First-principles data

Calculations on TaNbInGe (P-3m1) with GGA-PBEsol (remark: without LO-TO splitting) yield a top optical phonon of 308 cm-1.
Calculations on tetragonal Ir$_2$CuZn$_5$ (I4/mmm) with vdW-DF3-opt1 yield a density of states within about 0.2 eV of the Fermi level of 0.381 states/eV per atom.
Calculations on lithium lanthanum ruthenium oxide (Li2LaRuO6) (Fm-3m) with GGA-PBEsol yield an energy of formation of -1.59 eV/atom.
With HSE06 hybrid DFT, we obtain for Ti2FePdSb2 (I-42d) (at 2.5 GPa) a volume of 17.5 Å³/atom.
Calculations on orthorhombic TaCo (Pnma) with DFT-LDA yield a density of states within about 0.2 eV of the Fermi level of 0.680 states/eV per atom.
Calculations on V2IrRh (Cmmm) (+3.6% shear strain between [100] and [001]) with GGA-PBEsol yield a density of states within about 0.2 eV of the Fermi level of 0.759 states/eV per atom, an energy relative to the unstrained cell of 4.196 meV/atom and a shear stress of 2.829 GPa.
Calculations on trigonal Ta$_2$W$_7$ (P$\bar{3}$m1) with BLYP yield a density of states within about 0.2 eV of the Fermi level of 0.383 states/eV per atom.
With HSE06 hybrid DFT, we obtain for cubic Rb$_2$AgBiF$_6$ (Fm$\bar{3}$m) a volume of 20.4 Å³/atom.
With GGA-PBEsol, we obtain for CsCl-type CoSi (Pm-3m) (-0.5% uniaxial strain along [111]) a lattice constant a of 2.752 Å, a density of 6.936 g/cm³, a mean distance to the nearest neighbour of 2.372 Å, a shortest distance from Co to its first shell of neighbours of 2.372 Å, a longest distance from Co to its first shell of neighbours of 2.387 Å and a mean transverse strain of 0.179 %. In the lab, unstrained CoSi (cubic, P213) shows a density of 6.65 g/cm³.
With B1WC, we obtain for cubic Mg$_2$RuH$_6$ (Fm$\bar{3}$m) (+2% uniaxial strain along [111], other dimensions held) a theoretical band gap of 4.36 eV.
With r2SCAN meta-GGA, we obtain for tetragonal ScHfAs (P4/nmm) an energy of formation of -0.98 eV/atom.
Calculations on Ca2Sc3O6 (C2/m) with MACE-MPA-0 (machine-learned potential) (remark: without LO-TO splitting) yield a top optical phonon of 451 cm-1.
With GGA-PBEsol, we obtain for orthorhombic CaCdZnSe$_3$ (Imm2) a theoretical band gap of 1.21 eV.
With mBJ, we obtain for SrAl2TiO6 (R32) a hole mass (harmonic mean over directions) of 1.541 m_e.
Calculations on hexagonal LaTlSeTe (P$\bar{6}$m2) with DFT-LDA (remark: doubtful: it includes the strain energy of another functional's geometry) yield an energy of formation of -1.17 eV/atom.
Calculations on MnSnF6 (P-1) with HSEsol (remark: doubtful) yield a hole mass (harmonic mean over directions) of 2.187 m_e.